Computed values

PBEsol gives Bi diffusion along the Σ11 (113)[1-10] symmetric tilt grain boundary in fcc Cu (remark: the same calculation in r2SCAN missed its lab check) a segregation energy from its most stable site in bulk Cu (negative if bound) of -0.60 eV.